At the DFT-r2SCAN level, In4Al3As2Bi5 (space group R3m) shows a heat of formation of -0.11 eV per atom.
According to DFT-PBEsol, LaOs4Y (space group F-43m) has a heat of formation of -0.08 eV per atom.
According to DFT-PBEsol, AgCuHgPbSe4 (space group I-4) has a heat of formation of -0.16 eV per atom.
At the DFT-HSE06 level, Mg3Zn2O5 (space group C2/m) shows a heat of formation of -2.25 eV per atom.
According to DFT-PBEsol, AlIn3O12Sc4 (space group P-1) has a heat of formation of -2.70 eV per atom.
At the rSCAN level, CuInSb (space group P4/nmm) shows a heat of formation of 0.06 eV per atom.
According to SevenNet-l3i5 (machine-learned potential), AlB4Cd (space group Immm) has a heat of formation of 0.35 eV per atom.
At the DFT-HSE06 level, AgAuScY (space group P4mm) (remark: doubtful: it includes the strain energy of another functional's geometry) shows a heat of formation of -0.59 eV per atom.
At the N12 level, C4Cs2KPt2Rb (space group Cm) shows a heat of formation of -0.01 eV per atom.
At the DFT-r2SCAN level, Al4CuPd3Zr4 (space group P2/m) shows a heat of formation of -0.70 eV per atom.
At the DFT-PBEsol level, Cd3Se2Te2Zn (space group R3m) shows a heat of formation of -0.47 eV per atom.
According to PET-OMat-S (machine-learned potential), HfHg3Ti2 (space group P4/mmm) has a heat of formation of 0.01 eV per atom.
According to DFT-PBEsol, AgAs3O6 (space group P2/m) has a heat of formation of -0.65 eV per atom.
According to SCAN, AgScPbO4 (space group I-4) (remark: doubtful: it includes the strain energy of another functional's geometry) has a heat of formation of -1.52 eV per atom.
At the DFT-r2SCAN level, AgAu2O6Pd3 (space group P2/m) shows a heat of formation of -0.34 eV per atom.
At the DFT-HSE06 level, GaAsO4 (space group I-4) shows a heat of formation of -1.61 eV per atom. Experiment gives GaAsO4 (P3121) a formation enthalpy of -240.6 kcal/mol, or -1.739 eV/atom (298 K).